amorphous ternary oxide containing gallium and zinc in a mole ratio of 1 to 1, O atom (bonded to 1 Ga and 3 Zn; 3.74 Å from the defect) at interstitial H (charge -1; as a hydroxyl; nearest metals Zn at 2.4 Å, Zn at 2.5 Å, Ga at 2.6 Å, Ga at 2.7 Å and Zn at 2.7 Å) by LAK on r²SCAN geometries (remark: such values missed their lab check; a learned potential made the glass; metals trap two of the electrons; includes a lasting rearrangement of the glass; the sign means little, as η is near 1) → C_Q(¹⁷O) -2.35 MHz
amorphous ternary oxide containing indium and zinc in a mole ratio of 1 to 3, O atom (bonded to 3 Zn at 1.85 to 1.89 Å), quenched sample no. 6, free of defects by r²SCAN (remark: such values missed their lab check; a learned potential made the glass) → C_Q(¹⁷O) 4.61 MHz, electric-field-gradient (EFG) asymmetry η 0.60
low-density a-InGaZnO$_4$ (ρ = 5.24 g/cm³), O atom (bonded to 2 Ga and 1 Zn; 2.98 Å from the defect) at an O vacancy with one H 2.8 Å away (charge -1; as H on metal; the missing O was bonded to 2 Ga and 2 Zn; the metals nearest to the vacant site are Ga at 1.5 Å, Ga at 1.6 Å, Zn at 2.5 Å, Zn at 2.8 Å and Ga at 3.6 Å) by HSE06 on r²SCAN geometries (remark: such values missed their lab check; a learned potential made the glass; metals trap two of the electrons, and in HSE06 such forms are almost never as stable as charge +1) → C_Q(¹⁷O) 5.54 MHz
a-InGaZnO (In:Ga:Zn = 10:1:1), O atom (bonded to 3 In; 3.99 Å from the defect) at interstitial H (charge +1; as a hydroxyl; nearest metals In at 2.5 Å, In at 2.6 Å, In at 2.6 Å, In at 2.8 Å and In at 3.1 Å) by LAK on r²SCAN geometries (remark: such values missed their lab check; a learned potential made the glass; includes a lasting rearrangement of the glass) → C_Q(¹⁷O) 2.93 MHz
a-InGaZnO (In:Ga:Zn = 1:3:6), O atom (bonded to 1 In, 1 Ga and 1 Zn; 2.91 Å from the defect) at an O vacancy (charge +2; the missing O was bonded to 1 Ga and 2 Zn; nearest metals Zn at 2.3 Å, Zn at 2.4 Å, Ga at 2.5 Å, Zn at 2.9 Å and Ga at 3.0 Å) by LAK on r²SCAN geometries (remark: such values missed their lab check; a learned potential made the glass) → C_Q(¹⁷O) 5.44 MHz
amorphous ternary oxide containing gallium and zinc in a mole ratio of 5 to 1, O atom (bonded to 3 Ga; 3.81 Å from the defect) at an O vacancy (charge 0; the missing O was bonded to 3 Ga; nearest metals Ga at 1.5 Å, Ga at 1.7 Å, Ga at 2.9 Å, Ga at 3.0 Å and Zn at 3.5 Å) by LAK on r²SCAN geometries (remark: such values missed their lab check; a learned potential made the glass) → C_Q(¹⁷O) 4.92 MHz
a-InGaZnO (In:Ga:Zn = 2:3:1), O atom (bonded to 2 Ga and 1 Zn; 2.64 Å from the defect) at an O vacancy holding two H (charge +2; as one H on metal and a hydroxyl; the missing O was bonded to 1 In, 2 Ga and 1 Zn; nearest metals Ga at 1.8 Å, Ga at 2.3 Å, In at 2.4 Å, Zn at 2.8 Å and Ga at 3.4 Å) by HSE06 on r²SCAN geometries (remark: such values missed their lab check; a learned potential made the glass) → C_Q(¹⁷O) 4.90 MHz
amorphous ternary oxide containing indium and gallium in a mole ratio of 1 to 2, O atom (bonded to 3 Ga; 3.55 Å from the defect) at an O vacancy (charge 0; the missing O was bonded to 2 In and 2 Ga; nearest metals Ga at 1.5 Å, In at 1.8 Å, In at 2.2 Å, Ga at 2.5 Å and Ga at 3.7 Å) by LAK on r²SCAN geometries (remark: such values missed their lab check; a learned potential made the glass) → C_Q(¹⁷O) 5.63 MHz
a-InGaZnO (In:Ga:Zn = 2:1:2), O atom (bonded to 2 In, 1 Ga and 1 Zn; 3.93 Å from the defect) at an O vacancy (charge +2; the missing O was bonded to 2 In and 1 Zn; nearest metals In at 2.3 Å, Zn at 2.6 Å, Zn at 2.8 Å, In at 2.9 Å and Zn at 3.2 Å) by HSE06 on r²SCAN geometries (remark: such values missed their lab check; a learned potential made the glass) → C_Q(¹⁷O) -1.73 MHz
amorphous ternary oxide containing indium and gallium in a mole ratio of 2 to 1, O atom (bonded to 2 In and 2 Ga; 2.93 Å from the defect) at an O vacancy holding two H (charge +2; as one H on metal and a hydroxyl; the missing O was bonded to 2 In and 2 Ga; nearest metals Ga at 1.9 Å, In at 2.2 Å, In at 2.3 Å, Ga at 3.3 Å and Ga at 3.5 Å) by LAK on r²SCAN geometries (remark: such values missed their lab check; a learned potential made the glass) → C_Q(¹⁷O) 1.61 MHz
amorphous ternary oxide containing indium and zinc in a mole ratio of 5 to 1, O atom (bonded to 4 In; 2.61 Å from the defect) at an O vacancy (charge +2; the missing O was bonded to 3 In; nearest metals In at 2.3 Å, In at 2.5 Å, In at 2.8 Å, In at 3.2 Å and In at 3.2 Å) by r²SCAN (remark: such values missed their lab check; a learned potential made the glass; the sign means little, as η is near 1) → C_Q(¹⁷O) -3.30 MHz, electric-field-gradient (EFG) asymmetry η 0.90
a-InGaZnO (In:Ga:Zn = 1:4:1), O atom (bonded to 1 In and 2 Ga at 1.82 to 2.10 Å), quenched sample no. 6, free of defects by r²SCAN (remark: such values missed their lab check; a learned potential made the glass) → C_Q(¹⁷O) 5.64 MHz, electric-field-gradient (EFG) asymmetry η 0.73
a-InGaZnO (In:Ga:Zn = 2:1:3), O atom (bonded to 4 In and 1 Zn; to 3 In and 1 Zn without the defect; 3.55 Å from the defect) at an O vacancy (charge +2; the missing O was bonded to 2 In and 2 Zn; nearest metals In at 2.3 Å, In at 2.6 Å, Zn at 2.7 Å, Zn at 3.0 Å and Zn at 3.1 Å) by HSE06 on r²SCAN geometries (remark: such values missed their lab check; a learned potential made the glass) → C_Q(¹⁷O) 1.87 MHz
a-InGaZnO (In:Ga:Zn = 1:2:1), O atom (bonded to 2 Ga and 1 Zn; 3.72 Å from the defect) at an O vacancy holding one H (charge +1; as H on metal; the missing O was bonded to 1 In, 1 Ga and 1 Zn; nearest metals Ga at 1.8 Å, Zn at 2.3 Å, In at 2.6 Å, Ga at 3.2 Å and Zn at 3.3 Å) by LAK on r²SCAN geometries (remark: such values missed their lab check; a learned potential made the glass) → C_Q(¹⁷O) 5.17 MHz
a-InGaZnO (In:Ga:Zn = 4:1:1), O atom (neighbours Ga at 1.85 Å (which has 3 O), Ga at 1.85 Å (4 O), In at 2.24 Å (6 O); 2.82 Å from the defect) at interstitial H (charge -1; as H on metal; nearest metals Ga at 1.6 Å, In at 2.0 Å, In at 3.1 Å, In at 3.3 Å and In at 3.4 Å) by HSE06 on r²SCAN geometries (remark: such values missed their lab check; a learned potential made the glass; usually not the lowest form at this charge; includes a lasting rearrangement of the glass) → C_Q(¹⁷O) 6.70 MHz, electric-field-gradient (EFG) asymmetry η 0.62
amorphous In-Zn oxide (In:Zn = 1:1), O atom (bonded to 1 In and 3 Zn; 3.30 Å from the defect) at an O vacancy (charge +2; the missing O was bonded to 2 In and 2 Zn; nearest metals Zn at 2.1 Å, Zn at 2.2 Å, In at 2.3 Å, In at 2.8 Å and In at 3.3 Å) by HSE06 on r²SCAN geometries (remark: such values missed their lab check; a learned potential made the glass) → C_Q(¹⁷O) 3.87 MHz
a-InGaZnO (In:Ga:Zn = 3:2:1), O atom (bonded to 3 In; 2.94 Å from the defect) at interstitial H (charge +1; as a hydroxyl; nearest metals In at 2.4 Å, In at 2.6 Å, Ga at 3.0 Å, In at 3.1 Å and In at 3.3 Å) by LAK on r²SCAN geometries (remark: such values missed their lab check; a learned potential made the glass) → C_Q(¹⁷O) 4.21 MHz
amorphous ternary oxide containing indium and zinc in a mole ratio of 1 to 2, O atom (bonded to 3 Zn; to 1 In and 3 Zn without the defect; 1.61 Å from the defect) at interstitial H (charge +1; as a hydroxyl; nearest metals Zn at 2.2 Å, In at 2.5 Å, In at 2.7 Å, Zn at 2.8 Å and Zn at 2.9 Å) by r²SCAN (remark: such values missed their lab check; a learned potential made the glass) → C_Q(¹⁷O) 2.64 MHz, electric-field-gradient (EFG) asymmetry η 0.61
a-InGaZnO (In:Ga:Zn = 3:1:1), O atom (bonded to 3 In and 1 Ga; 3.02 Å from the defect) at interstitial H (charge -1; as a hydroxyl; nearest metals Ga at 2.5 Å, In at 2.7 Å, Ga at 2.7 Å, In at 2.9 Å and Ga at 3.1 Å) by r²SCAN (remark: such values missed their lab check; a learned potential made the glass; it may ionize in a larger cell; metals trap two of the electrons, and in HSE06 such forms are almost never as stable as charge +1; includes a lasting rearrangement of the glass) → C_Q(¹⁷O) 2.61 MHz, electric-field-gradient (EFG) asymmetry η 0.69
amorphous ternary oxide containing indium and gallium in a mole ratio of 1 to 5, O atom (of a hydroxyl; neighbours Ga at 1.92 Å (which has 5 O), In at 2.12 Å (5 O); H at 0.968 Å; 0.97 Å from the defect) at an O vacancy holding two H (charge +2; as one H on metal and a hydroxyl; the missing O was bonded to 3 Ga; nearest metals Ga at 1.9 Å, Ga at 1.9 Å, Ga at 3.1 Å, Ga at 3.8 Å and Ga at 3.9 Å) by LAK on r²SCAN geometries (remark: such values missed their lab check; a learned potential made the glass; the sign means little, as η is near 1) → C_Q(¹⁷O) -6.11 MHz, electric-field-gradient (EFG) asymmetry η 0.82
amorphous ternary oxide containing gallium and zinc in a mole ratio of 2 to 1, O atom (bonded to 3 Ga; 2.95 Å from the defect) at an O vacancy holding one H (charge -1; as H on metal; the missing O was bonded to 2 Ga and 1 Zn; nearest metals Ga at 1.8 Å, Ga at 1.9 Å, Ga at 3.1 Å, Ga at 3.1 Å and Zn at 3.3 Å) by r²SCAN (remark: such values missed their lab check; a learned potential made the glass; metals trap two of the electrons) → C_Q(¹⁷O) 4.61 MHz, electric-field-gradient (EFG) asymmetry η 0.64
amorphous ternary oxide containing gallium and zinc in a mole ratio of 1 to 2, O atom (bonded to 1 Ga and 3 Zn; to 1 Ga and 2 Zn without the defect; 2.39 Å from the defect) at an O vacancy (charge +2; the missing O was bonded to 1 Ga and 3 Zn; nearest metals Ga at 1.8 Å, Zn at 2.2 Å, Zn at 2.3 Å, Zn at 2.3 Å and Zn at 3.1 Å) by r²SCAN (remark: such values missed their lab check; a learned potential made the glass) → C_Q(¹⁷O) 2.86 MHz, electric-field-gradient (EFG) asymmetry η 0.85
amorphous ternary oxide containing indium and gallium in a mole ratio of 1 to 1, O atom (bonded to 1 In and 2 Ga; 3.92 Å from the defect) at interstitial H (charge -1; as a hydroxyl; nearest metals Ga at 2.3 Å, Ga at 2.5 Å, In at 2.6 Å, Ga at 2.6 Å and In at 2.9 Å) by LAK on r²SCAN geometries (remark: such values missed their lab check; a learned potential made the glass; metals trap two of the electrons, and in HSE06 such forms are almost never as stable as charge +1; includes a lasting rearrangement of the glass) → C_Q(¹⁷O) 2.78 MHz
amorphous ternary oxide containing indium and zinc in a mole ratio of 1 to 5, O atom (bonded to 2 In and 1 Zn; to 2 In and 2 Zn without the defect; 1.55 Å from the defect) at interstitial H (charge +1; as a hydroxyl; nearest metals Zn at 2.3 Å, Zn at 2.4 Å, Zn at 2.5 Å, Zn at 2.6 Å and Zn at 3.1 Å) by LAK on r²SCAN geometries (remark: such values missed their lab check; a learned potential made the glass) → C_Q(¹⁷O) 2.64 MHz